Compound & Theory & Remark & Shortest O–Cu bond length between adsorbate and surface [Å] & Shortest C–Cu bond length between adsorbate and surface [Å] & Maximum O–C bond distance in the adsorbate [Å] & Maximum C-C bond length within the adsorbate [Å] & Intra-adsorbate C–F bond length [Å] \\
\hline
OC(O)CC(O)CFO/Cu(111) adsorption system & rev-vdW-DF2 & some starts fell apart, so it may be short-lived & 1.99 & 1.99 & 1.37 & 1.52 & 1.35 \\